Calculated properties

HgSrO₂, (112̄0)-oriented slab, t ≈ 12 Å, outermost Hg atoms replaced with Mg
functional: GGA-PBEsol
theoretical band gap: 2.14 eV

K2Na2HgAs2 in R-3m, (11-20) surface, 10.6 Å film
functional: TM
remark: doubtful: it includes the strain energy of another functional's geometry
surface energy: 0.31 J/m2

Hf2ZrNbN4 in P-6m2, (11-20) surface, 7.7 Å film
functional: MGGAC
work function: 4.19 eV

Ti2Ta2CoAl7 in Imm2
functional: GGA-PBEsol
density of states within about 0.4 eV of the Fermi level: 0.586 states/eV per atom
spin polarisation near the Fermi level: -1.91 %
largest spin moment on one atom: 0.446 μB

Ca2Pd3 in P4/mbm
functional: OFR2
remark: doubtful: the k-mesh, or the interpolation on it, may be too coarse
density of states within about 0.2 eV of the Fermi level: 0.341 states/eV per atom

monoclinic ZrHfS₂Se₂ in C2/m, monoclinic, two-dimensional (2D) nanosheet, 5L
functional: optB88-vdW
theoretical band gap: 0.72 eV

cubic tellurium in Pm3̄m, cubic, (001) surface, slab thickness = 6.5 Å
functional: LDA
remark: doubtful
density of states within about 0.2 eV of the Fermi level: 0.700 states/eV per atom

orthorhombic BiIn₂Au₂ in Cmc2₁, orthorhombic, (100) surface, slab thickness = 6.4 Å
functional: HSE
theoretical band gap: 0.00 eV

orthorhombic TiHfSc₁₄ in Amm2, orthorhombic, neutral vacancy on the Sc sublattice (V(Sc)) (site 1 of 7), 32-atom cell, chemical potentials of the pure elements
functional: WC
remark: doubtful: it includes the strain energy of another functional's geometry
formation energy: 2.01 eV

hexagonal Al₅Mn in P6̄2m, hexagonal
functional: GGA-PBEsol
volume: 14.1 Å³/atom

AuZn2Ga in P4/mmm, (110) surface, 4.9 Å film
functional: PET-MAD-S 1.6 (machine-learned potential)
surface energy: 0.49 J/m2

orthorhombic Ba₄SeTe₃ in Pmmm, orthorhombic, neutral vacancy on the Ba sublattice (V(Ba)) (site 1 of 3), 32-atom cell, chemical potentials of the pure elements
functional: GGA-PBEsol
remark: doubtful
formation energy: 6.16 eV

hexagonal AlCo₃Zr₂ in P6₃/mmc, hexagonal
functional: r²SCAN
lattice constant a: 5.075 Å
lattice constant c: 7.617 Å
density: 7.551 g/cm³
mean distance to the nearest neighbour: 2.539 Å
shortest distance between two atoms: 2.431 Å

orthorhombic Cu₂Cs₂SSe in Amm2, orthorhombic, (010) surface, slab thickness = 5.4 Å
functional: GGA-PBEsol
ionization energy: 2.25 eV

fluorite-type Ga₂Au, (111) surface, slab thickness = 3.5 Å
functional: LDA
remark: doubtful: it includes the strain energy of another functional's geometry
surface energy: 0.73 J/m2

LaCu2, (110) film, about 13 Å thick, with Au for the outermost Cu
functional: GGA-PBEsol
mean distance to the nearest neighbour: 2.615 Å
height between the outermost atoms: 11.26 Å
distance from a replaced site to the nearest atom of the rest of the film: 2.514 Å

PtZrSSe₃, Sn-on-Zr substitution (Sn(Zr)) in a sheet, site fraction 1/6
functional: BLYP
remark: doubtful
electron affinity: 4.63 eV

rhombohedral vanadium(III) sulfide in R3̄c, rhombohedral, (101̄1) surface, slab thickness = 4.6 Å
functional: MACE-MPA-0 (machine-learned potential)
surface energy: 0.44 J/m2

orthorhombic Zn₅Ni₂La in Immm, orthorhombic, (010) surface, slab thickness = 3.6 Å
functional: GGA-PBEsol
density of states within about 0.2 eV of the Fermi level: 0.339 states/eV per atom

orthorhombic GaAgSr₂ in Amm2, orthorhombic
functional: MS0
remark: doubtful: it includes the strain energy of another functional's geometry
formation energy: -0.33 eV/atom

monoclinic TiNa₂O₃ in C2/c, monoclinic, (001) surface, slab thickness = 10.0 Å
functional: GGA-PBEsol
ionization energy: 5.06 eV

magnesium metasilicate post-perovskite in Cmcm, orthorhombic, Rh-on-Mg substitution (Rh(Mg)), site fraction 1/12
functional: vdW-DF-cx
net spin moment of the cell: 1 μB
largest spin moment on one atom: 0.738 μB

rhombohedral Ga₂SeS in R3m, rhombohedral
functional: rev-vdW-DF2
formation energy: -0.64 eV/atom

orthorhombic SnAu₃Mg₂Sr₃ in Amm2, orthorhombic
functional: r²SCAN
volume: 26.4 Å³/atom

rhombohedral InAu₄Sc₂Mg in R3̄m, rhombohedral, (112̄0) surface, slab thickness = 11.7 Å
functional: HSE
theoretical band gap: 0.00 eV

tetragonal TaHfN in P4/nmm, tetragonal, (100) surface, slab thickness = 6.5 Å
functional: r²SCAN
work function: 3.36 eV

tetragonal PbLi₂GeSe₄ in I4̄2m, tetragonal, neutral Se on the Pb site (Se(Pb)), 32-atom cell, chemical potentials of the pure elements
functional: vdW-DF-cx
remark: doubtful: it includes the strain energy of another functional's geometry
formation energy: 2.32 eV

trigonal Al₃GaP₃As in P3m1, trigonal, (112̄0) surface, slab thickness = 7.8 Å
functional: r²SCAN
electron affinity: 3.74 eV

orthorhombic FeNaK₂O₃ in Cmme, orthorhombic, S-on-O substitution (S(O)) (next to 1 Fe), site fraction 1/12
functional: r²SCAN+rVV10
substitution energy: 1.23 eV

CoScC₂, (100)-oriented slab, t ≈ 12 Å, outermost Co atoms replaced with Ir
functional: GGA-PBEsol
density of states within about 0.2 eV of the Fermi level: 0.298 states/eV per atom

orthorhombic ZnCo₂Hf₂ in Immm, orthorhombic
functional: GGA-PBEsol
remark: doubtful: it relaxed to a cell whose proportions differ from the given one's by over 8%
theoretical band gap: 0.00 eV

Ni9Al2Ge in P4/mmm, neutral Al-on-Ni antisite (site 2 of 4), 48-atom cell, from the pure elements
functional: GGA-PBEsol
formation energy: -0.95 eV